Calculated properties

When the gas-phase silylation Ir(acac)(CO)2 + SiH4 → Ir(SiH3)(CO)2 + Hacac (Hacac: acetylacetone (enol), acac: acetylacetonate) is calculated with ωB97X-D3(BJ), the 298 K reaction entropy at 1 bar is 65.2 J/(mol K) and the zero-point energy correction to the reaction enthalpy is 6.0 kJ/mol. We ran ωB97X-D3(BJ) on the gas-phase reaction Hf(CH3)2Cp2 + Si(OH)(NH2)3 → Hf(OSi(NH2)3)(CH3)Cp2 + CH4 (second reactant: a molecular model of a silanol on nitride; surface modeled: silicon nitride) and found that its 298 K reaction entropy at 1 bar is -54.2 J/(mol K) and its zero-point energy correction to the reaction enthalpy is 1.8 kJ/mol.